First-principles data

r2SCAN predicts that Y4PdAg2Al in R-3m has a shear modulus of 30.4 GPa, a Young's modulus of 80.4 GPa, a negative ratio of transverse to axial strain of 0.32, a calculated density of 6.30 g/cm³, a bulk modulus of 75.9 GPa and an A^U of 0.30.

r2SCAN gives Ag3 P2 S8 Y1 in No. 15 an effective electron mass in the c direction of 0.72 m_e, an electron effective mass me* along the b direction of 0.79 m_e and an electron effective mass perpendicular to the bc plane of 1.9 m_e.

r2SCAN predicts that BaPdIrO6 in P312 has a shear modulus of 35.6 GPa, a Young's modulus of 95.1 GPa, a negative ratio of transverse to axial strain of 0.34, a calculated density of 6.47 g/cm³, a bulk modulus of 93.5 GPa and an A^U of 0.78.

r2SCAN predicts that Al1 C2 Ge1 Ta4 in No. 187 has a mean Bader atomic volume of tantalum of 14.0 Å³, a mean Bader atomic volume of aluminum of 17.0 Å³, a mean Bader atomic volume of germanium of 18.5 Å³ and a mean Bader atomic volume of carbon of 11.1 Å³.

r2SCAN+U gives Cd1 Mg2 O6 Pu1 in No. 146 a calculated minimum vertical gap between the valence and conduction bands of 1.32 eV and a bandgap calculated with spin–orbit coupling (SOC) of 1.01 eV.

r2SCAN shifted to the HSE06 gap predicts that Al1 H3 Na1 in No. 44 has a threshold energy for direct absorption of 1 per micrometer of 3.86 eV, a calculated optical absorption onset relative to Eg of 0.69 eV, a threshold energy for direct absorption of 10 per micrometer of 4.21 eV, a linear absorption coefficient (direct transitions, 589 nm) of 0.00 per μm and an ideal solar cell efficiency for a 0.5 μm thick absorber with direct absorption only of 0.1 %.

r2SCAN gives Fe4 Ge2 Y1 in No. 136 a Drude plasma energy ħΩ_p of 3.41 eV, a vF,rms of 3.66 ×10⁵ m/s, a bulk resistivity × electron mean free path of 18.3 ×10⁻¹⁶ Ω m², a smallest principal plasma frequency of 3.11 eV, a largest principal plasma frequency of 3.94 eV and a resistivity–mean free path product along the best axis of 15.0 ×10⁻¹⁶ Ω m².

r2SCAN gives As2 O6 Yb1 in No. 162 a volume per atom of 11.6 Å^3/atom.

r2SCAN predicts that La1 Pd2 Sr1 in No. 38 has a bare conduction-electron plasma energy Ep of 3.95 eV, a lowest principal unscreened plasma frequency of 3.40 eV, a lowest plasmon energy ħω_pl of 9.93 eV, a solar absorptance of an opaque sample of 50 %, a daylight transmission at 10 nm thickness of 37 % and a bandwidth of hyperbolic dispersion of 0.00 eV.

r2SCAN predicts that F6 In1 Rb1 Zr1 in No. 163 has an effective mass of electrons in the (001) plane of 3.1 m_e and an effective electron mass in the c direction of 0.26 m_e.

r2SCAN+U+rVV10 predicts that Br6 Cr1 Na2 Tl1 in No. 146 has a mean Bader atomic volume of sodium of 9.6 Å³, a mean Bader atomic volume of thallium of 32.0 Å³, a mean Bader atomic volume of chromium of 10.3 Å³ and a mean Bader atomic volume of bromine of 38.5 Å³.

HSE06 predicts that Rb2Fe4O7 in P-31m has a calculated Eg of 3.29 eV.